{"formula": "hydroxylated α-Al2O3(1-102), with 4.1 terminal OH and 4.1 bridging OH per nm², after replacing 5.8 OH per nm² by Br", "case": "removal of one surface atom as AlBr3(g), 1.22 nm² supercell", "xc": "RPBE//r2SCAN+rVV10", "remark": "not checked against measurements; a rebuilt layer, which a real surface needn't reach; an upper bound; the starting surface has a lower form", "removal energy at the easiest site found, with any ligands taken from the surface [eV]": 1.95}
{"formula": "initially bare Ru(10-10), after adsorbing 2.2 Cl per nm²", "case": "removal of one surface atom as Ru(g), 0.92 nm² cell", "xc": "RPBE//r2SCAN+rVV10", "remark": "not checked against measurements; an upper bound; its electronic state is in doubt; r2SCAN+rVV10's magnetism here may be an artefact", "removal energy at the easiest site found, with any ligands taken from the surface [eV]": 7.07}